| Crystal | Symmetry | System | Theory | Remark | Result |
|---|---|---|---|---|---|
| amorphous ternary oxide containing indium and gallium in a mole ratio of 2 to 1 | - | In atom (bonded to 6 O; 3.34 Å from the defect) at an O vacancy (charge 0; the missing O was bonded to 3 In; nearest metals In at 1.6 Å, In at 1.9 Å, In at 2.3 Å, In at 3.3 Å and In at 3.5 Å) | r2SCAN meta-GGA | not checked against measurements; a learned potential made the glass; with the core hole its sign may differ | In 1s XPS binding energy shift (initial-state approximation) referenced to the mean of all In sites in the defect-free film -0.03 eV; initial-state contribution to the In 1s binding energy shift, referenced to the same atom with no defect present -0.01 eV |
| Ru(0001), with a quarter layer of O in hcp hollows (2×2) | - | N atom (bonded to 2 C and Mo, and to Ru of the surface; one of 2 alike) of intact adsorbed Mo(NtBu)2(NMe2)2, coverage 0.57 per nm² | r²SCAN on r²SCAN+rVV10 geometries | - | N Bader charge (ground state) -1.14 e; final-state Bader charge of N, including the core-hole charge -1.15 e; core-hole-induced increase in the adsorbate's Bader electron count (overestimates CT) 0.71 |
| TiAlN$_2$ | I4$_1$/amd | migration of the sulfur interstitial, S on the N site with that atom kicked out in the ground state, along the fastest diffusion direction, in the (001) plane | PBEsol + harmonic transition-state theory on rescaled r²SCAN geometries and vibrations | not checked against measurements; the small cell strains the interstitial, raising its energy; the small cell strains the saddle, raising its energy; one saddle of the network is mostly a move of host atoms, with an assumed prefactor; a lower path may have been missed; most of the impurity would be trapped at vacancies, so a measured diffusivity would be lower | log₁₀[D(100 °C)/(m² s⁻¹)] -52.1; log₁₀[D(400 °C)/(m² s⁻¹)] -31.9; log₁₀[D(800 °C)/(m² s⁻¹)] -22.5; activation energy for diffusion from the Arrhenius slope at 400 °C 3.37 eV; log10 D$_0$ (D$_0$ in m²/s, T = 400 °C) -6.7 |
| gas-phase dissociative electron attachment e⁻ + W(C2Me2)(CO)5 → W(C2Me2)(CO)4⁻ + CO | - | C2Me2: 2-butyne | r²SCAN-D4//ωB97X-D3(BJ) | not checked against measurements | 0 K thermochemical threshold energy -0.17 eV |
| Si(111) with a single hydrogen atom chemisorbed on each first-layer silicon atom | - | etch step (*Si)2SiBr2 → the surface without it + SiBr2(g) (SiBr2 leaving; once the site has reacted with 1 HBr), in-plane cell area of 1.15 nm² | RPBE//r²SCAN+rVV10 | r2SCAN+rVV10 missed its lab check on desorption | reaction energy E$_{rxn}$ with the separated products as the final state 1.58 eV; E$_{des}$ of the gaseous product -0.11 eV |
| gas-phase dissociative ionization e⁻ + Ti(CH2Ph)Cl3 → TiCl3⁺ + CH2Ph + 2 e⁻ | - | - | PBE0-D3(BJ)//ωB97X-D3(BJ) | not checked against measurements | 0 K thermochemical threshold energy 10.76 eV |
| hydroxylated anatase TiO2(001), with 4.7 terminal OH per nm² | - | reaction O-H* + TiCp2Me2 → O-Ti(C5H5)2Me* + CH4 (first ligand exchange), 1.28 nm² cell | ωB97M-V//r²SCAN+rVV10 | not checked against measurements | E$_{ads}$ before reaction (negative = bound) -0.80 eV; E$_{rxn}$ (separated products vs. separated reactants) -2.31 eV; reaction energy excluding product desorption (separated reactants to adsorbed products) -2.53 eV; desorption energy of the volatile product 0.22 eV |
| zinc-blende InP | F-43m | Cd on In's site next to P on In's site, charge -1, atom: P with 3 P at 2.21 to 2.26 Å, part of the defect | PBEsol ΔSCF on r²SCAN geometries | such values missed their lab check, which had only other elements; one k-point can split like atoms by about 0.3 eV | E$_B$(P 2p) − E$_B$(P 2p, perfect crystal) 1.20 eV |
| reaction HfCp2Cl2* → HfCp2Cl* + Cl* on Hf/N-terminated HfN(100) | - | - | RPBE//rev-vdW-DF2 | the saddle has no imaginary mode on a rigid slab | activation energy (E$_a$) relative to the adsorbed reactant state 0.79 eV; transition-state energy referenced to the vapor-phase reactant 0.19 eV |
| amorphous ternary oxide containing gallium and zinc in a mole ratio of 1 to 1 | - | O atom (bonded to 2 Ga and 1 Zn; 2.89 Å from the defect) at an O vacancy holding one H (charge -1; as H on metal; the missing O was bonded to 2 Ga and 1 Zn; nearest metals Ga at 1.8 Å, Ga at 1.8 Å, Zn at 2.4 Å, Zn at 3.0 Å and Zn at 3.3 Å) | r2SCAN meta-GGA | not checked against measurements; a learned potential made the glass; metals trap two of the electrons; without the cell's charged background, about 0.2 eV higher per unit of positive charge; with the core hole its sign may differ | O 1s XPS binding energy shift (initial-state approximation) referenced to the mean of all O sites in the defect-free film -0.34 eV; initial-state contribution to the O 1s binding energy shift, referenced to the same atom with no defect present 0.11 eV |
| SnF$_4$ surface with (001) orientation | - | ligand transfer F* + Hhfac → hfac* + HF, which hands hfac to a top Sn atom (originally bonded to 6 F), cell area 1.65 nm² | rev-vdW-DF2//r²SCAN+rVV10 | not checked against measurements | energy of the most strongly bound state found relative to the separated reactants -0.77 eV; E(separated products) − E(most strongly bound state found) 0.91 eV |
| baddeleyite-type HfO$_2$ | - | oxygen divacancy (VO–VO), 4-fold Hf-coordinated O site (mean distance 2.20 Å) and 3-fold Hf-coordinated O site (mean distance 2.08 Å), total magnetic moment 1 μB for q = +1 and 0 μB for q = 0 | DD-r²SCAN | the host also self-traps holes; such values missed their lab check | emission FWHM at 0 K for hole capture in charge state 0 0.44 eV |
| the aqueous cleavage of the Si-N bond of Si(NH2)2(OH)-N(SiH3)2 (a cluster model of silicon nitride) by H2PO4⁻ | - | 3 further explicit waters, etchant at 1 mol/L, associative path | PBE0-D3(BJ)/SMD//B3LYP-D4 | this method missed its lab check; the change with temperature is unreliable; ωB97M-V's Si-N barriers are far below those from measured etch rates | per-bond log10 TST rate (rate in s⁻¹) for 1 M etchant at T = 80 °C 6.7; per-bond log10 TST rate (rate in s⁻¹) for 1 M etchant at T = 160 °C 5.9 |
| zinc-blende BN | - | silicon atom occupying a boron lattice site complexed with a vacant nitrogen site (SiB–VN), charge 0, spin 1, about C3v symmetry, nucleus: N with 4 B at 1.54 to 1.57 Å, 2.8 Å from the atom with the most spin, mean of 6 alike | HSE06 hybrid DFT | - | ¹⁴N A-tensor eigenvalue of smallest magnitude 4.41 MHz; ¹⁴N principal hyperfine coupling constant (middle by magnitude) 4.62 MHz; largest-magnitude principal component of the nitrogen-14 hyperfine interaction 8.10 MHz; core polarisation term of the ¹⁴N isotropic HFCC -0.91 MHz |
| TaSi$_2$ | P6$_2$22 | beryllium atom occupying a silicon lattice site (BeSi) | RPBE on r²SCAN geometries | not checked against measurements | Be impurity formation energy, referenced to bulk Be and bulk Si 0.37 eV |
| HfZrO4 | Pc | Au on Hf's site, net spin 1 μB at charge 0 and 0 μB at charge -1 | r²SCAN + one-dimensional multiphonon theory with HSE06 coupling | the host also self-traps holes; near or past the s-wave limit, so it only shows fast capture; depends on where the coupling is taken; such values missed their lab check badly, and real capture can be far faster | hole capture cross section by direct multiphonon emission at 300 K for the defect in charge state -1 2.9e-13 cm² |
| theta-Al$_2$O$_3$ | - | magnesium atom occupying an aluminum lattice site complexed with a nitrogen atom occupying an oxygen lattice site (MgAl–NO), charge: +1 e, spin: 1/2, sites: O (CN = 3, mean d(O–Al) = 1.83 Å) and Al (CN = 6, mean d(Al–O) = 1.93 Å), approx. symmetry: C1 | DD-PBE0 on HSE06 geometries | - | total spin-up minus spin-down population of the Al atoms 0.00 electrons; total spin-up minus spin-down population of the Mg atoms 0.01 electrons; total spin-up minus spin-down population of the N atoms 0.73 electrons; total spin-up minus spin-down population of the O atoms 0.25 electrons |
| the gas-phase dissociative ionization e⁻ + CoCp(C2Me2)(CO) → CoCp(CO) + MeC≡CMe⁺ + 2 e⁻ | - | C2Me2: 2-butyne | r²SCAN-D4//ωB97X-D3(BJ) | not checked against measurements; the double hybrid and the other functionals disagree | 0 K thermochemical threshold energy 10.29 eV |
| monoclinic ZrO$_2$ | P2$_1$/c | carbon atom occupying an oxygen lattice site complexed with a chlorine atom occupying an oxygen lattice site (CO–ClO), charge 0, spin 1/2, on the O site with 4 Zr at a mean 2.21 Å and the O site with 3 Zr at a mean 2.09 Å, about C1 symmetry, nucleus: Zr with 6 O at 2.09 to 2.23 Å, 1 C at 2.27 Å and 1 Cl at 3.24 Å, 2.27 Å from the atom with the most spin | r²SCAN on HSE06 geometries | this charge is never the stable one | quadrupolar coupling constant of ⁹¹Zr 25.7 MHz; ∫(ρ↑ − ρ↓) dV over the atom's Voronoi cell 0.003 electrons |
| Mn substituted for Mo at the coincidence interface of tetragonal MoSi$_2$(110) and the O-terminated α-quartz SiO$_2$(0001) surface | - | 1.59 nm² of interface per solute atom, surface cell ratio 9:7, relative rotation 19°, residual SiO$_2$ strain 4.4% / 4% | r2SCAN meta-GGA | this method missed its lab check; an idealized interface, with no sites tried inside the SiO2; the partner has distorted; the conductor would break within itself first; the fracture surfaces are metastable; the bare oxygen-rich face may have a lower form | Rice-Wang strengthening energy per solute atom (positive = strengthening, negative = embrittling), solute remaining on the MoSi$_2$ surface -0.33 eV; solute-induced change in the work of separation per unit area, with the solute left on the MoSi$_2$ fracture surface -0.03 J m-2 |
| α-cristobalite SiO$_2$(101) with 4.9 Q3 silanols (single Si-OH) per nm² | - | reaction O-Ni(acac)* + H2S → O-Ni(SH)* + Hacac (co-reactant's ligand exchange; following O-H* + Ni(acac)2 → O-Ni(acac)* + Hacac; the grafted Ni is bonded to one O and one OH of the surface), surface supercell of 1.63 nm² | transition-state theory on ωB97M-V//r²SCAN+rVV10 | r2SCAN+rVV10 missed its lab check on barriers; the products lie above the transition state | log10[k(300 °C)/s⁻¹], starting from the adsorbed state 7.3; log10[k(400 °C)/s⁻¹], starting from the adsorbed state 8.1 |
| NbB$_2$ | P6/mmm | migration of the iron interstitial | PBEsol on r²SCAN geometries | not checked against measurements | migration energy in the (001) plane 1.90 eV; 3D migration barrier 2.47 eV; solution energy at the highest saddle point, relative to bulk Fe 6.86 eV; energy cost of the true interstitial over the most stable form, where it replaces a host atom on its site 1.83 eV; interstitial migration energy E$_m$ along a path that never takes a substitutional site 0.08 eV |
| amorphous In-Ga-Zn oxide (In:Ga:Zn = 2:1:3) | - | Zn atom (bonded to 5 O; 3.12 Å from the defect) at an O vacancy holding one H (charge +1; as H on metal; the missing O was bonded to 4 In; nearest metals In at 2.1 Å, In at 2.2 Å, In at 2.4 Å, In at 2.7 Å and Zn at 3.0 Å) | r2SCAN meta-GGA | such values missed their lab check; a learned potential made the glass | ⁶⁷Zn quadrupole coupling C_Q (eQV_zz/h) 8.9 MHz; quadrupolar asymmetry 0.53 |
| acid-hydrolytic rupture of the Si–N linkage of SiF$_3$-NHSiH$_3$ (a molecular model of silicon nitride) by H$_3$O⁺ in aqueous media | - | etchant at 1 mol/L, no additional explicit waters, associative path | ωB97M-V/SMD//B3LYP-D4 | this method missed its lab check; with so few waters the separated reactants lie too high, so the etchant seems too reactive | ΔG$_{RC}$ relative to isolated reactants (T = 25 °C) 20.8 kJ/mol; free energy of the Si–O bond-forming transition state TS1 relative to the isolated reactants at 25 °C 25.2 kJ/mol; ΔG$_{IM}$ relative to the sum of the isolated reactants (adduct intermediate, T = 25 °C) -14.0 kJ/mol; free energy of the second transition state (Si–N bond breaking and hydrogen transfer) with respect to the isolated reactants at 25 °C 76.7 kJ/mol; ΔG of the product complex vs. separated reactants (25 °C) -76.7 kJ/mol |
| an N dangling bond (backed by two Si) with added F near the interface of Si2N2O on Si(001) | - | 3.2 Å into the amorphous Si2N2O from interface 2 | r2SCAN meta-GGA | one site in one model; the site was built around H, so may be tight; a lower structure may be missing; not checked against measurements | E$_{bind}$(F) referenced to F interstitial 3.3 Å deep in a-Si$_2$N$_2$O, E$_F$ = E$_V$ of Si, positive for binding -0.27 eV; F binding energy (positive if bound) relative to interstitial F 3.3 Å into amorphous Si$_2$N$_2$O, Fermi level at mid-gap of Si -1.03 eV; binding energy of F referenced to interstitial F (3.3 Å into the amorphous Si$_2$N$_2$O), Fermi energy at the CBM of Si, positive = bound -1.79 eV |
| reaction Ni(tmeda)Cl2(g) + H2O(g) → Ni(s) + tmeda(g) + 1/2 O2(g) + 2 HCl(g) | - | tmeda: tetramethylethylenediamine | ωB97M(2) with measured sublimation enthalpies | the same calculation in ωB97M-V missed its lab check | reaction enthalpy ΔH at T = 298 K 3.91 eV |
| MoO$_2$Cl$_2$ on GaN(10$\bar{1}$0) (F on every top Ga, H on every top N, one each) | - | coverage 1.01 per nm², reacted: MoO2FCl2 (with F from the surface, on F and Ga) | HSE06-D3//r²SCAN+rVV10 | not checked against measurements; other products may be lower | energy of reactive adsorption from the gas phase, negative for exothermic adsorption -1.27 eV |
| Ni(CH2CHCH2)Cp adsorbed on Ni/Si-terminated NiSi(111) precovered with 2.6 N(CH3)2 per nm² | - | A = 1.16 nm² | r²SCAN+rVV10//rev-vdW-DF2 | the same calculation in rev-vdW-DF2 missed its lab check on clean surfaces | formation energy relative to gaseous Ni(CH2CHCH2)Cp -1.44 eV |
| NH$_3$* → NH$_2$* + H* on Cp-precovered Ir(211) (1.6 Cp/nm²) | - | A = 1.82 nm² | harmonic transition-state theory on rev-vdW-DF2 | this method missed its lab check on clean surfaces' barriers; any barrier to entering the layer is left out | log₁₀ of the reaction probability per gas-surface collision at 300 °C, without blocking by the layer -0.3 |
| polar orthorhombic (Pca21) Hf0.5Zr0.5O2 with Se on 3.12% of the anion sites | - | stress-free, one quasi-random Hf16Zr16O62Se2 cell, uniform polarization reversal through the tetragonal structure | DFT (PBEsol) | the same calculation in r2SCAN+rVV10 missed its lab check; the tetragonal structure is distorted; real films switch at far lower fields | forward-switching intrinsic E$_c$, from the steepest gradient of the energy–polarization path 15.7 MV/cm; E$_c$ (intrinsic, max. path slope, backward) 13.6 MV/cm |
| lone Ta atom adsorbed on Cu(110) with both in-plane lattice constants expanded by 3% | - | - | r²SCAN+rVV10 | this method missed its lab check on metal adatoms; the adatom is metastable, as it's lower once it enters or rearranges the surface | adatom adsorption energy E$_{ads}$ (gas-phase atom as zero, negative if bound) -5.351 eV |
| 2×1-reconstructed (100) face of germanium with one hydrogen atom chemisorbed on every dimer atom | - | band of the antisymmetric Hf-N stretch of N bonded to two C and Hf (mixed with the rock of CH3 bonded to N; symmetric N-C stretch of CH3 bonded to N; 2 modes per cell) at the reacting site after the step Ge-H* + Hf(NMe2)4 → Ge-Hf(NMe2)3* + HNMe2, simulation cell of 1.3 nm² | rev-vdW-DF2 | not checked against measurements; the product may have lower forms | IR intensity per cell with the field normal to the surface 1.0 km/mol |